Simulation summary

With r2SCAN+rVV10, we obtain for a bromine atom occupying a fluorine lattice site (site 2 of 3) in calcium chromium fluoride (CaCrF5) (C2/c) (on 1 of 20 sublattice sites) a net spin magnetisation per cell of 12 μB and a largest on-site spin moment of 2.523 μB.